Calculated properties

compound & case & method & remark & Arrhenius activation energy of the reaction from the adsorbed state (250 °C) [eV] & log10 of the rate constant of the reaction from the adsorbed state in s⁻¹ (250 °C) & log10 of the reverse rate constant in s⁻¹ (250 °C) & log10 of the reaction probability per collision (250 °C) \\
\hline
amorphous SiO$_{2}$ with 4.1 OH/nm² & reaction O-H* + Si3H8 → O-SiH(SiH3)2* + H2, 1.45 nm² periodic slab, gas held at 10 Pa & transition-state theory on optB88-vdW//r2SCAN+rVV10 & r2SCAN+rVV10 missed its lab check on sticking probabilities; one patch of a glass that a learned potential made; the slab has a lower form & 1.50 & -2.7 & -10.4 & -12.3 \\